{"compound": "V5Cr4Ni", "space_group": "P4/mmm", "system": "(101) surface, 5.7 Å film", "method": "r2SCAN meta-GGA", "surface energy [J/m2]": 3.28}
{"compound": "rhombohedral AgCl (silver chloride)", "space_group": "R3m", "system": "(11-20) slab, t_film = 6.3 Å", "method": "HISS", "remark": "doubtful: it includes the strain energy of another functional's geometry", "surface energy [J/m2]": 0.18}
{"compound": "orthorhombic GaIn4P4Sb", "space_group": "Imm2", "system": "(010) slab, t_film = 8.4 Å", "method": "r2SCAN meta-GGA", "surface energy [J/m2]": 0.61}
{"compound": "rhombohedral GaPdRu2Sc4", "space_group": "R-3m", "system": "(11-20) slab, t_film = 9.1 Å", "method": "PET-OMAD-S (machine-learned potential)", "surface energy [J/m2]": 1.53}
{"compound": "Ga2SnTe", "space_group": "I-42d", "system": "(110) surface, 8.7 Å film", "method": "DFT (PBEsol)", "surface energy [J/m2]": 0.49}
{"compound": "tetragonal Al2Ni2Co", "space_group": "I4/mmm", "system": "(001) slab, t_film = 7.2 Å", "method": "EAM (force field)", "surface energy [J/m2]": 2.01}
{"compound": "trigonal Ga2Ni2LaMg", "space_group": "P-3m1", "system": "(11-20) slab, t_film = 8.4 Å", "method": "HSE12s", "remark": "doubtful: it includes the strain energy of another functional's geometry", "surface energy [J/m2]": 1.28}
{"compound": "Cs2TeO2F4", "space_group": "C2/m", "system": "(010) surface, 12.5 Å film", "method": "DFT (PBEsol)", "surface energy [J/m2]": 0.21}
{"compound": "trigonal GaIn3PAs3", "space_group": "P3m1", "system": "(11-20) slab, t_film = 4.2 Å", "method": "r2SCAN meta-GGA", "surface energy [J/m2]": 0.46}
{"compound": "tetragonal Al3ZnCo2", "space_group": "P4/mmm", "system": "(101) slab, t_film = 10.9 Å", "method": "r2SCAN meta-GGA", "remark": "doubtful: it includes the strain energy of another functional's geometry", "surface energy [J/m2]": 2.05}
{"compound": "tetragonal Cu2BeBr4", "space_group": "I-42m", "system": "(100) slab, t_film = 11.2 Å", "method": "HSE06 hybrid DFT", "surface energy [J/m2]": 0.09}
{"compound": "LiNi2Si", "space_group": "Fm-3m", "system": "(110) surface, 9.7 Å film", "method": "PET-MAD-S 1.6 (machine-learned potential)", "surface energy [J/m2]": 1.41}
{"compound": "cubic Rh3Ir", "space_group": "Pm-3m", "system": "(111) slab, t_film = 8.8 Å", "method": "r2SCAN meta-GGA", "surface energy [J/m2]": 2.33}
{"compound": "FrLuSe2", "space_group": "R-3m", "system": "(11-20) surface, 6.2 Å film", "method": "PET-MAD-S 1.6+D3(BJ) (machine-learned potential)", "surface energy [J/m2]": 0.65}
{"compound": "rhombohedral ZnAgAu2", "space_group": "R-3m", "system": "(10-10) slab, t_film = 8.4 Å", "method": "PET-MAD-S 1.6 (machine-learned potential)", "remark": "doubtful: the cells may differ in a second way, such as a distortion that only some of them made, so their differences needn't come from the stated change", "surface energy [J/m2]": 0.87}
{"compound": "cubic AlCuRh2", "space_group": "Fm-3m", "system": "(110) slab, t_film = 6.3 Å", "method": "HSE06 hybrid DFT", "remark": "doubtful: it includes the strain energy of another functional's geometry", "surface energy [J/m2]": 2.05}
{"compound": "tetragonal PdIr4Nb5", "space_group": "P4/mmm", "system": "(101) slab, t_film = 11.2 Å", "method": "HSE06 hybrid DFT", "remark": "doubtful: it includes the strain energy of another functional's geometry", "surface energy [J/m2]": 2.82}
{"compound": "triclinic CdPb2S2Se", "space_group": "P1", "system": "(010) slab, t_film = 4.2 Å", "method": "GAM", "remark": "doubtful: it includes the strain energy of another functional's geometry", "surface energy [J/m2]": 0.12}
{"compound": "monoclinic HfCu2S3", "space_group": "P21/m", "system": "(100) slab, t_film = 6.0 Å", "method": "rev-vdW-DF2", "remark": "doubtful: it includes the strain energy of another functional's geometry", "surface energy [J/m2]": 0.42}
{"compound": "hexagonal RhBa3C3N3", "space_group": "P63/m", "system": "(0001) slab, t_film = 8.6 Å", "method": "PET-OMat-S (machine-learned potential)", "surface energy [J/m2]": 0.34}
{"compound": "monoclinic AlGaB2P4", "space_group": "Cm", "system": "(010) slab, t_film = 5.2 Å", "method": "HSE06 hybrid DFT", "remark": "doubtful: it includes the strain energy of another functional's geometry", "surface energy [J/m2]": 1.11}
{"compound": "tetragonal Ba2Se3", "space_group": "I41md", "system": "(110) slab, t_film = 8.6 Å", "method": "DFT (PBEsol)", "surface energy [J/m2]": 0.39}
{"compound": "trigonal HgCdMg2Te4", "space_group": "P3m1", "system": "(11-20) slab, t_film = 11.4 Å", "method": "HISS", "remark": "doubtful: it includes the strain energy of another functional's geometry", "surface energy [J/m2]": 0.27}
{"compound": "Ta4SnC2P", "space_group": "P-6m2", "system": "(11-20) surface, 8.1 Å film", "method": "vdW-DF2", "remark": "doubtful: it includes the strain energy of another functional's geometry", "surface energy [J/m2]": 1.75}